First-principles data

Calculations on H_i in low-density a-InGaZnO4 (ρ = 5.53 g/cm³) (mean of 4 sites, hydroxyl O bonded to 1 In + 1 Ga, E_F = E_CBM, relative to ½H2) with DFT-HSE06 (remark: a learned potential made the glass; not checked against measurements) yield a defect formation energy, q = +1 of -0.62 eV.

With ωB97M-V//ωB97X-D3(BJ), we obtain for gaseous ZrCp (name: (cyclopentadienyl)zirconium) (remark: spin-contaminated) a proportion of Zr 5s character in the extra electron's orbital in the optimised anion structure of 74 %, an added-electron orbital character not attributable to occupied free-atom shells (geometry-optimized anion) of 24 % and a r_rms of the extra electron's orbital in the relaxed anion of 2.9 Å.

Calculations on the reaction O-H* + SiMe3(NMe2) → O-SiMe3* + HNMe2 (first ligand exchange) on α-cristobalite SiO2(101) with 4.9 single silanols per nm² (1.63 nm² cell) with r2SCAN+rVV10 (remark: not checked against measurements) yield an adsorption energy before reaction (negative if bound) of -1.02 eV, an energy of the separated products relative to the separated reactants of -0.98 eV, a reaction energy to the adsorbed product state, referenced to the separated reactants, before desorption of -1.78 eV and an energy cost of desorbing the gaseous product from the surface of 0.80 eV.

With LAK on r2SCAN geometries, we obtain for an O atom (bonded to 3 Ga; 3.69 Å from the defect) (the higher in coupling of 2 such) at interstitial H (charge -1; as H on metal; nearest metals Ga at 1.5 Å, Ga at 2.9 Å, Ga at 2.9 Å, Ga at 3.0 Å and Ga at 3.3 Å) in amorphous Ga2O3 (a-Ga2O3) (remark: such values missed their lab check; a learned potential made the glass; usually not the lowest form at this charge) a ¹⁷O C_Q of 5.66 MHz.

With r2SCAN+rVV10, we obtain for the reaction Hf-O + H2 → Hf-H + H-O of one molecule with one Hf-O bond in non-crystalline HfO2 (bond selected as typical, Hf–O distance 2.2 Å, first shell of 8 O for the attacked Hf and 3 Hf for the leaving O, Hf–O–Hf angles involving the bond 103°, 144°) (remark: a learned potential made the glass; other bonds change too; the attacked bond doesn't fully break) a ΔZPE of reaction (vs. free molecule + bare glass) of 0.26 eV.

With harmonic transition-state theory on r2SCAN+rVV10//rev-vdW-DF2, we obtain for the reaction MoCl5* + H* → MoCl4* + HCl* on Mo(321) precovered with 10.8 H per nm² (1.11 nm² cell) (remark: the same calculation in rev-vdW-DF2 missed its lab check on clean surfaces' barriers; the layer rearranges into a higher form than its reference, and a lower one may exist; it may split as it lands; only an estimate, as no saddle converged; may be too fast, as any rise to the separated fragments isn't counted) a log10 of the forward rate constant in site⁻¹ s⁻¹ at 200 °C and unit coverages of -4.8, a log10 of the forward rate constant in site⁻¹ s⁻¹ at 300 °C and unit coverages of -1.2 and a log10 of the forward rate constant in site⁻¹ s⁻¹ at 400 °C and unit coverages of 1.3.

With r2SCAN-D4/SMD//B3LYP-D4, we obtain for the oxidative reaction of CH3C(O)OOH with the Si–H bond of Si(SiH3)3–H (a molecular model of silicon) in aqueous medium (microsolvated by 3 additional waters, 1 mol/L etchant, concerted oxidation) (remark: this method missed its lab check; B3LYP-D4 and ωB97M-V disagree, so the saddle may be misplaced) a largest free energy barrier at 25 °C measured from the reactants or any preceding minimum of 76.6 kJ mol⁻¹ and a common logarithm of the transition-state theory (TST) rate per bond per second in 1 molar etchant at 25 °C of -0.6.

With r2SCAN+rVV10//rev-vdW-DF2, we obtain for *H2O + *I → *HI + *OH on Ru(0001) (remark: not checked against measurements) a ΔE_rxn (species adsorbed separately) of 2.02 eV.

Calculations on H on Si's site in diamond cubic Si [Fd-3m] with DFT-HSE06 (remark: this method missed its lab check on levels) yield a zero-phonon transition energy for hole capture by the q = -1 defect of 0.81 eV.

With r2SCAN-D4//ωB97X-D3(BJ), we obtain for an intermediate in the gas-phase exchange of ligands between HfI4 and Al(CH3)3 to give Hf(CH3)I3 and Al(CH3)2I (singlet, with both the reactant and the product bonds) (remark: not checked against measurements) a H(298 K) − ΣH(free reactants, 298 K) of -53.8 kJ mol⁻¹.

Calculations on gaseous ZrCl2(NMe2)⁻ (singlet, anion of: dichloro(dimethylamido)zirconium) with B2GP-PLYP-D3(BJ)//ωB97X-D3(BJ) yield a singlet-to-triplet electronic energy change of 0.33 eV.

With RPBE on rescaled rev-vdW-DF2 geometries, we obtain for I substituting for one Si atom at a depth of 4.4 Å in Si-terminated C54 TiSi2(111) (axes chosen so that a < b < c) (remark: the same calculation in rev-vdW-DF2 missed its lab check on pure metals; the clean surface is partly reconstructed) an I_Si defect formation energy with chemical potentials fixed by gas-phase HI minus ½ H2 for I and the elemental solid for Si of 3.21 eV.

With HSE06-D3(BJ)//r2SCAN+rVV10 with a ωB97M-V cluster correction, we obtain for the reaction CH3* + H* → CH4(g) (recombinative desorption) at two neighbouring rebonded atoms at a step's foot (Si-CH3 and Ge-H) on otherwise Cl-covered Si(001)-2×1 with rebonded SB steps (4.73 nm² cell) (remark: r2SCAN+rVV10 missed its lab check on barriers) a ΔE‡ of 2.97 eV and a reverse reaction barrier relative to the adsorbed product state of 1.15 eV.

With rev-vdW-DF2, we obtain for CH2C(O)CHC(CH2)O adsorbed on O-precovered Rh(111) with 6.0 O atoms per nm² (supercell area of 1.01 nm²) a net QTAIM charge on the adsorbate of -0.63 e, a ΔΦ (after minus before adsorption) of -0.57 eV and a largest harmonic frequency of the adsorbed species of 3118 cm^-1.